Computed values

Q: What does vdW-DF3-opt2 give for Al6Si5 (R-3c, rhombohedral) (at 10 GPa)?
A: The electron band mass is 0.22 m0.

Q: What does DFT (r2SCAN) give for ScAlN2 (C2/m, monoclinic)?
A: The electron band mass is 0.38 m0.

Q: What does vdW-DF-C09 give for indium gallium zinc oxide (R3m, rhombohedral)?
A: The electron band mass is 0.19 m0.
Experimentally, InGaZnO4 (amorphous) has an electron mass of 0.34 m_e.

Task: estimate the DFT-PBEsol result for In5Ga3S8 (Pm, monoclinic) (remark: doubtful).
Answer: electron band mass 0.26 m0